Simulation summary

HSE06 ΔSCF on r2SCAN+rVV10 geometries predicts that a Cl atom (bonded to Cl; accepting an H bond from N) of intact adsorbed Cl2 on aminated monoclinic HfO2(001) (bridging NH2: 3.8 nm⁻², bridging OH: 3.8 nm⁻²) (areal coverage of 0.95 per square nanometer) (remark: its lab check passed, but had no case like this; the surface is metastable, as it has a lower form; at best metastable, as a reacted form is lower; a bond of the surface opens) has a Cl 2p3/2 binding energy (referenced to the vacuum level of the adsorbate-free surface, calibrated to one measured line) of 201.85 eV.